{"compound": "BeTiIrAl", "space_group": "F-43m", "method": "DFT (LDA)", "computed direct gap Eg,dir [eV]": 1.138}
{"compound": "orthorhombic BaBF5", "space_group": "#31", "method": "AM05", "computed direct gap Eg,dir [eV]": 7.989}
{"compound": "monoclinic CBr3F3Ge", "space_group": "#12", "method": "HSE06+D3", "computed direct gap Eg,dir [eV]": 4.914, "orientationally averaged effective hole mass (harmonic average) [m_0]": 2.162}
{"compound": "trigonal Sr3ZnTaNbO9", "space_group": "#156", "method": "DFT-HSE06", "computed direct gap Eg,dir [eV]": 4.916}